Calculated properties

Within r2SCAN, Co on Nb's site in B-Nb2O5 (C2/c) is found to have a nearest-neighbour Co–O distance, charge state +6 of 1.64 Å, an off-center displacement of Co (charge state +6) of 1.56 Å, a nearest-neighbour Co–O distance, charge state +1 of 1.67 Å, an off-center displacement of Co (charge state +1) of 0.26 Å, a nearest-neighbour Co–O distance, charge state -3 of 1.95 Å and an off-center displacement of Co (charge state -3) of 0.16 Å.

A cobalt atom occupying a magnesium lattice site in orthorhombic MgZnO2 (Pmc21, no. 26) (atomically ordered alloy) was studied in HSE06, where its nearest-neighbour Co–O distance, charge state +1 equals 1.86 Å, its off-center displacement of Co (charge state +1) equals 0.01 Å, its nearest-neighbour Co–O distance, charge state 0 equals 1.97 Å and its off-center displacement of Co (charge state 0) equals 0.01 Å.